Formula & Space group & System & Theory & Remark & Result & expt. \\
\hline
C15 NbCr2 & Fd-3m & Ta substituting for Nb, 25% Ta & optB88-vdW & doubtful & density of states within about 0.4 eV of the Fermi level 1.002 states/eV per atom & - \\
Fe$_{3}$Al (triiron aluminide) & Fm$\bar{3}$m, no. 225 & - & DFT-LDA & - & density of states within about 0.4 eV of the Fermi level 1.116 states/eV per atom; spin polarisation near the Fermi level -4.66 %; largest spin moment on one atom 2.217 μB & ordered moment 1.46 μB (D03, for Fe, Fe1 site) \\
Cl2 Fe1 P2 Ti2 & P1, no. 1 & - & DFT-LDA & doubtful: a missing or small moment may come from starting with too little spin, or none & density of states within about 0.4 eV of the Fermi level 0.744 states/eV per atom & - \\
As1 Ga2 In1 Sb2 & P3m1, no. 156 & $\mathrm{Te_{Sb}}$ (next to 1 Ga and 3 In), 1 in 8 & GGA-PBEsol & - & density of states within about 0.4 eV of the Fermi level 0.129 states/eV per atom & - \\
Ga1 Ge2 Sb1 Te5 & P3m1, no. 156 & neutral $\mathrm{Sb_{Te}}$ (next to 3 Ga), 36-atom cell & r²SCAN & - & density of states within about 0.4 eV of the Fermi level 0.212 states/eV per atom & - \\
alpha-elemental gallium & - & $\mathrm{Ge_{Ga}}$, 1 in 32 & GGA-PBEsol & doubtful & density of states within about 0.4 eV of the Fermi level 0.241 states/eV per atom & - \\
B1 tantalum(IV) carbide & - & neutral $\mathrm{O_{i}}$, 32-atom cell & GGA-PBE & - & density of states within about 0.4 eV of the Fermi level 0.293 states/eV per atom & - \\
Mg$_{5}$Al$_{3}$ intermetallic & C2, no. 5 & - & DFT-LDA & - & density of states within about 0.4 eV of the Fermi level 0.426 states/eV per atom & - \\
Hf2Zr3TiN6 & P3m1 & O substituting for N (site 6 of 6), 16.7% O & r2SCAN+rVV10 & - & density of states within about 0.4 eV of the Fermi level 0.336 states/eV per atom & - \\
InGaScSb3 & I4mm & - & DFT-LDA & - & density of states within about 0.4 eV of the Fermi level 0.472 states/eV per atom & - \\
NiCuAl intermetallic & P3m1, no. 156 & $\mathrm{Cd_{Cu}}$, 25% Cd & MS2 & - & density of states within about 0.4 eV of the Fermi level 0.589 states/eV per atom & - \\
TiHfCN & R3m & Zr substituting for Hf (next to 6 N), 25% Zr & r²SCAN & - & density of states within about 0.4 eV of the Fermi level 0.273 states/eV per atom & - \\
As1 Nb2 P2 Ta1 & Cm, no. 8 & - & WC & - & density of states within about 0.4 eV of the Fermi level 0.239 states/eV per atom & - \\
titanium molybdenum sulfide TiMoS$_{4}$ & R3m, no. 160 & - & r2SCAN+D3(BJ) & - & density of states within about 0.4 eV of the Fermi level 0.272 states/eV per atom & - \\
Mo4 Se3 Te5 & Pm, no. 6 & - & rVV10 & - & density of states within about 0.4 eV of the Fermi level 0.368 states/eV per atom & - \\
NiAs-type BiNi & - & - & GGA-PBE & - & density of states within about 0.4 eV of the Fermi level 0.620 states/eV per atom & - \\
Mg$_{2}$AuCu$_{3}$ intermetallic & R$\bar{3}$m, no. 166 & neutral $\mathrm{Mg_{Au}}$, under -0.75% of biaxial strain in the (0001) plane ({111} on the underlying cubic axes), 24-atom cell & WC & - & density of states within about 0.4 eV of the Fermi level 0.371 states/eV per atom & - \\
gallium scandium phosphide GaScP$_{2}$ & P4/mmm, no. 123 & - & WC & doubtful: the average over energy may be far from the value at the Fermi level itself, and can even change the other way & density of states within about 0.4 eV of the Fermi level 0.360 states/eV per atom & - \\
hcp metallic silver & P6$_{3}$/mmc, no. 194 & $\mathrm{In_{Ag}}$, 2.78% In & DFT-LDA & - & density of states within about 0.4 eV of the Fermi level 0.310 states/eV per atom & - \\
Ge2 Si2 Ti3 V1 & Pmmm, no. 47 & $\mathrm{Al_{Ge}}$, under -1.6% of biaxial strain in the (001) plane (on the ordered crystal's own axes), 25% Al & DFT-LDA & - & density of states within about 0.4 eV of the Fermi level 0.727 states/eV per atom & - \\
B1 In1 Sc3 & R$\bar{3}$m, no. 166 & - & r²SCAN & doubtful & density of states within about 0.4 eV of the Fermi level 0.713 states/eV per atom & - \\
AuCu3-type YIn3 & Pm-3m & - & GGA-PBEsol & doubtful & density of states within about 0.4 eV of the Fermi level 0.383 states/eV per atom & - \\
MnCo2Ni & Pmm2 & neutral Co vacancy (next to 6 Co, 4 Mn and 2 Ni), 32-atom cell & r²SCAN & - & density of states within about 0.4 eV of the Fermi level 0.794 states/eV per atom; spin polarisation near the Fermi level -58.22 %; net spin moment of the cell 60.59 μB; largest spin moment on one atom 3.451 μB & - \\
tungsten chromium silicide WCrSi$_{4}$ & C2/m, no. 12 & $\mathrm{Mn_{Cr}}$, 1 in 6 & r²SCAN & - & density of states within about 0.4 eV of the Fermi level 0.135 states/eV per atom; spin polarisation near the Fermi level 20.95 %; net spin moment of the cell 0.959 μB; largest spin moment on one atom 1.149 μB & - \\
hafnium zirconium nitride HfZr$_{4}$N$_{5}$ & C2/m, no. 12 & $\mathrm{O_{N}}$ (site 2 of 3), 1 in 15 & GGA-PBEsol & - & density of states within about 0.4 eV of the Fermi level 0.318 states/eV per atom & - \\
Ge1 Si1 Sn1 & P3m1, no. 156 & $\mathrm{Ga_{Sn}}$ (next to 4 Si), 1 in 8 & DFT-LDA & - & density of states within about 0.4 eV of the Fermi level 0.130 states/eV per atom & - \\
MnPtGa intermetallic & P6$_{3}$/mmc, no. 194 & - & PW91 & - & density of states within about 0.4 eV of the Fermi level 0.541 states/eV per atom; spin polarisation near the Fermi level -26.26 %; largest spin moment on one atom 3.202 μB & - \\
PtAu intermetallic & R$\bar{3}$m, no. 166 & neutral $\mathrm{V_{Au}}$, 32-atom cell & GGA-PBEsol & - & density of states within about 0.4 eV of the Fermi level 0.748 states/eV per atom & - \\
AgCuAs2Te2 & Pmn21 & - & AM05 & - & density of states within about 0.4 eV of the Fermi level 0.240 states/eV per atom & - \\
titanium tantalum aluminum carbide TiTaAlC & P6$_{3}$mc, no. 186 & neutral $\mathrm{Ta_{Ti}}$, 32-atom cell & GGA-PBEsol & - & density of states within about 0.4 eV of the Fermi level 0.342 states/eV per atom & - \\
InAlNSb & P3m1 & neutral In-on-Sb antisite, 36-atom cell & vdW-DF-C09 & - & density of states within about 0.4 eV of the Fermi level 0.223 states/eV per atom & - \\
copper sulfide Cu$_{3}$S$_{4}$ & Fd$\bar{3}$m, no. 227 & - & TPSS & - & density of states within about 0.4 eV of the Fermi level 0.802 states/eV per atom & - \\